Computed values

rev-vdW-DF2//r2SCAN+rVV10 predicts that the removal of one surface atom as SiCl4(g) on initially pristine (10-10) surface of β-Si<sub>3</sub>N<sub>4</sub> in which 1.5 nitrogen atoms per nm² have each been exchanged for 3 Cl (1.32 nm² cell) (remark: not checked against measurements; a rebuilt layer, which a real surface needn't reach; an upper bound) has an energy of removal at the most favourable site found, using surface ligands where any are needed of 8.74 eV. ωB97M-V with measured sublimation enthalpies and rev-vdW-DF2's formation energy of the solid predicts that the reaction Ta(CH3O)5(g) + 4 [AlCl3]2(g) + 7 H2(g) → Al3Ta(s) + 5 Al(CH3O)Cl2(g) + 14 HCl(g) (remark: this method missed its lab check) has a ΔH<sub>r</sub> at 298 K of 17.97 eV. DFT (PBEsol) predicts that Ti<sub>6</sub>Ge<sub>5</sub> in Ibam (r2SCAN structure, axes c < a < b) has a G/A (ballistic) across (001) of 0.461 ×10¹⁵ S/m², a G/A (ballistic) across (100) of 0.307 ×10¹⁵ S/m², a G/A (ballistic) across (010) of 0.209 ×10¹⁵ S/m², a G/A (ballistic) across (110) of 0.295 ×10¹⁵ S/m², a G/A (ballistic) across (101) of 0.427 ×10¹⁵ S/m² and a G/A (ballistic) across (011) of 0.449 ×10¹⁵ S/m². r2SCAN+rVV10 predicts that PCl3 adsorbed on bare Si(100), with buckled dimers (p(2×2)) (1.18 nm² cell) has a Δμ<sub>z</sub> of the cell on adsorption, with z along the outward normal and positive meaning positive end outward of 0.36 e Å, a ΔE<sub>ZPE</sub> of adsorption of 0.03 eV and an entropy change on adsorption (harmonic approximation, 250 °C, 1 bar) of -168 J/(mol K). ωB97M-V//ωB97X-D3(BJ) gives the gas-phase dissociative ionization e⁻ + Ti(OMe)4 → Ti(OMe)3⁺ + OCH3 + 2 e⁻ (remark: not checked against measurements) a thermochemical threshold at 0 K of 10.58 eV. HSE06 on r2SCAN geometries predicts that an O atom (of a hydroxyl; neighbours Ga at 2.02 Å (which has 5 O), Zn at 2.07 Å (4 O), In at 2.48 Å (6 O); H at 0.979 Å; 0.98 Å from the defect) at interstitial H (charge +1; as a hydroxyl; nearest metals Ga at 2.5 Å, Zn at 2.6 Å, In at 2.8 Å, In at 2.8 Å and In at 3.0 Å) in amorphous In-Ga-Zn-O (In:Ga:Zn = 2:2:1) (remark: such values missed their lab check; a learned potential made the glass) has a ¹⁷O quadrupole coupling constant (C_Q) of -5.79 MHz and a quadrupolar asymmetry of 0.81. DFT (PBEsol) gives the (11-24) facet of cobalt metal (Co) in P6<sub>3</sub>/mmc (unreconstructed, vicinal to (0001)) (remark: not checked against measurements) an E<sub>vac</sub> − E<sub>F</sub> of 4.41 eV. As measured, Co (hcp, P63/mmc) has a work function of 5 eV. ωB97X-D3(BJ) gives gaseous TiCl(OH)2 (name: chlorodihydroxotitanium) a Hirshfeld charge of the titanium atom of 0.59 e, a Hirshfeld charge of the chlorine atom of -0.24 e, a Hirshfeld charge per hydroxo ligand of -0.17 e, a Hirshfeld spin on Ti of 0.99, a Hirshfeld spin on Cl of 0.01 and a spin population of each hydroxido ligand (Hirshfeld) of 0.00.